Simulation summary

the aqueous conversion of [Cu(C4H4O5)(H2O)3]⁻ (roughly seesaw, singlet, ligand bound by 1 carboxyl O, protonated at alcohol O) to [Cu(C4H4O5)(H2O)]⁻ (T-shaped, singlet, ligand bound by 1 alcohol OH and 1 carboxyl O, protonated at coordinated alcohol O) (balanced by liquid water; ligand, in any protonation state: L-malate) was studied in ωB97M-V/SMD//B3LYP-D4 with no outer waters (remark: not checked against measurements), where its standard free energy change ΔG° at 25 °C equals -10.1 kJ/mol.

Within optB88-vdW//rev-vdW-DF2, N2H4(ads) → NH2NH(ads) + H(ads) on Rh(111) at a PF3 precoverage of 3.0 nm⁻² (1.01 nm² cell) (remark: the same calculation in rev-vdW-DF2 missed its lab check on clean surfaces' barriers) is found to have an E_TS − E_IS, with the adsorbed reactant as initial state of 1.00 eV, a reverse E_a relative to isolated adsorbed products of 1.20 eV and an E_TS(covered) − E_TS(clean), both relative to the gas phase of -0.15 eV.